Co13Ni3 in Amm2, neutral Ni vacancy (next to 9 Co and 3 Ni), 32-atom cell | vdW-DF2 | electronic density of states near the Fermi level (within about 0.4 eV) 1.116 states/eV per atom | spin polarization near the Fermi level -53.62 % | net spin magnetization integrated over the cell 44.03 μB | maximum spin magnetic moment on a single atom 1.638 μB
silver aluminum selenide (AgAlSe2) in No. 156, (11-20) surface, thickness t = 3.7 Å | optB88-vdW | ionization potential (IP) 6.0 eV
Mg8In in No. 139, neutral V_Mg (next to 1 In and 11 Mg), 27 atoms/cell | OFR2 | electronic density of states near the Fermi level (within about 0.4 eV) 0.427 states/eV per atom
SrGeTeO6 in No. 149, (11-20) surface, thickness t = 10.2 Å | HSE06 | average nearest-neighbor distance ⟨dNN⟩ 1.917 angstrom | extent of the slab's atomic coordinates along the surface normal 9.798 angstrom | minimum nearest-neighbour distance 1.679 angstrom
Pt3NiAl4 in No. 123 | MS-B86bl | formation energy from the elements -0.9 eV/atom
PtCu in No. 221 | r2SCAN+SOC (remark: doubtful: the average over energy may be far from the value at the Fermi level itself, and can even change the other way) | electronic density of states near the Fermi level (within about 0.4 eV) 1.077 states/eV per atom
Y4Ir4Ga in C2/m, neutral Ga-on-Ir antisite (10-fold site), 27-atom cell, from the pure elements | optB88-vdW (remark: doubtful: it includes the strain energy of another functional's geometry) | E_form 0.9 eV
HfRh6Ge3P in No. 187, neutral H_i, 33 atoms/cell | r2SCAN+D3(BJ)+SOC | electronic density of states near the Fermi level (within about 0.4 eV) 0.431 states/eV per atom
CaO4 in No. 10 | PBEsol | volume per atom 13 Å³/atom
YRhBi2 in No. 129, (1 0 0) surface, thickness t = 11.3 Å | HSE06 (remark: doubtful: it includes the strain energy of another functional's geometry) | surface energy per unit area 0.7 J/m2
β-WB in Cmcm, Al substituting for B, 1 in 14 | HSE06 | electronic density of states near the Fermi level (within about 0.4 eV) 0.297 states/eV per atom
Bi5Se8 in No. 216 | LDA | νH 0.436 | polycrystalline longitudinal sound velocity 2.374 km s⁻¹ | vt (polycrystal) 0.800 km s⁻¹ | Debye temperature (elastic) 85.33 K
La3IrPd2Sn3 in No. 189 | PBEsol | volume per atom 23 Å³/atom
RuAl5 in No. 140, Pt_Ru, 1 of 8 replaced | MVS | electronic density of states near the Fermi level (within about 0.4 eV) 0.359 states/eV per atom
MgHgTe2 in No. 115, neutral V_Te, 32 atoms/cell | r²SCAN | average outward movement of the atoms coordinating the defect site -0.130 angstrom | max. displacement of host atoms 0.937 angstrom
La3YSb4 in No. 65 | TM | electronic density of states near the Fermi level (within about 0.4 eV) 0.177 states/eV per atom
TiWB2 in Amm2, neutral W vacancy, 28-atom cell, from the pure elements | PBEsol | E_form 4.5 eV
Au3Ag3In2 in No. 156 | HISS (remark: doubtful) | electronic density of states near the Fermi level (within about 0.2 eV) 0.275 states/eV per atom
BaCa2Sn in No. 63, (1 1 0) surface, thickness t = 9.5 Å | r²SCAN | surface energy per unit area 0.7 J/m2
Nb4Au in C2/m, (001) surface, 5.4 Å film | HSE06 (remark: doubtful: it includes the strain energy of another functional's geometry) | surface energy per unit area 2.1 J/m2
ScAu2Zn2Ga in No. 164 | PBEsol | volume per atom 17 Å³/atom
YScCSe in P63mc, neutral Y interstitial, 32-atom cell, from the pure elements | LDA (remark: doubtful: it includes the strain energy of another functional's geometry) | E_form 3.4 eV
Pd6AgSb in No. 123, Cd_Ag, 1 of 4 replaced | TM (remark: doubtful: it includes the strain energy of another functional's geometry) | energy of substitution -0.9 eV
CuMnGaS3 in No. 1 | HSE06 | total magnetic moment per atom 0.8 μ_B/atom